compound; symmetry; functional; remark; Zn2SiF8–Cd2SiF8 mixing energy (C2/m endmembers as reference) [meV/atom]
CdF8SiZn; Cm; PBEsol+D3; doubtful: it includes the strain energy of another functional's geometry; 1.080